Simulation summary

Task: estimate the rev-vdW-DF2 result for Zr_Mo + H adatom pair in a suspended 2H-MoS2 monolayer (remark: the same atoms are lower as another defect; not checked against measurements).
Answer: binding energy (positive if they attract) (between neutral defects) 1.43 eV

Task: estimate the DFT-HSE06 result for complex of W_Se and an adjacent in-plane V_Se in a free-standing 2H-phase WSe2 monolayer (remark: not checked against measurements).
Answer: binding energy (positive if they attract) (between neutral defects) 0.84 eV

Q: What does DFT-HSE06 give for vanadium on W's site beside C on S's site in free-standing monolayer 2H-WS2 (remark: not checked against measurements)?
A: The binding energy (positive if they attract) (between neutral defects) is 0.28 eV.

Q: What does DFT-PBEsol give for Ru on Si's site paired with one Si vacancy in Ru2Si (Pnma) (remark: not checked against measurements; its lowest form is Ru vacancy plus 2 × Ru on Si's site)?
A: The binding energy (positive if they attract) (Ru vacancy and 2 × Ru on Si's site) is 0.44 eV.

Q: What does r2SCAN+rVV10 give for Re_Mo + H adatom pair in a suspended 2H-MoTe2 monolayer (remark: the same atoms are lower as another defect; not checked against measurements)?
A: The binding energy (positive if they attract) (between neutral defects) is 0.25 eV.

Task: estimate the DFT-HSE06 result for Hf on Mo's site beside a vacancy of Se in free-standing monolayer 2H-MoSe2 (remark: not checked against measurements).
Answer: binding energy (positive if they attract) (between neutral defects) 0.30 eV

Q: What does DFT-r2SCAN give for Al–Li vacancy pair in Al3Li (Pm-3m) (remark: not checked against measurements; its lowest form is 2 × Li vacancy plus Li on Al's site)?
A: The binding energy (positive if they attract) (Li vacancy and Al vacancy) is 0.00 eV.

Task: estimate the DFT-PBEsol result for Ti-Si divacancy in Ti5Si3 (P63/mcm) (remark: not checked against measurements).
Answer: binding energy (positive if they attract) (Si vacancy and Ti vacancy) 0.50 eV